DFT results

| crystal | space group | case | method | remark | equilibrium log₁₀[c_pair/(c1 c2)] in dilute solution at 100 °C (c1 and c2 for unpaired atoms, all concentrations per host atom) | equilibrium log₁₀[c_pair/(c1 c2)] in dilute solution at 400 °C (c1 and c2 for unpaired atoms, all concentrations per host atom) |
|---|---|---|---|---|---|---|
| copper | Fm-3m, cubic | pair of B atoms occupying interstitial sites, 108-atom host supercell | RPBE on rescaled r2SCAN geometries | not checked against measurements; the lone B has another site of nearly the same energy; the interaction reaches far, so further shells and periodic images may matter; only an order of magnitude, with no vibrational entropy | 5.8 | 3.6 |
| aluminum | Fm-3m, cubic | substitutional-interstitial Cu-N pair (Cu on the Al site), 108-atom host supercell | RPBE on rescaled r2SCAN geometries | not checked against measurements; takes r2SCAN's k-mesh correction, which is too large for this functional; may not be converged with the k-mesh; only an order of magnitude, with no vibrational entropy | 1.8 | 1.6 |
| rhodium metal | Fm-3m, cubic | substitutional-interstitial Al-C pair (Al on the Rh site), 108-atom host supercell | RPBE on rescaled r2SCAN geometries | not checked against measurements; only an order of magnitude, with no vibrational entropy | 2.5 | 2.0 |
| copper dialuminide | I4/mcm, tetragonal | pair of C atoms occupying interstitial sites, θ phase, 96-atom host supercell | RPBE on rescaled r2SCAN geometries | not checked against measurements; only an order of magnitude, with no vibrational entropy | 6.2 | 3.8 |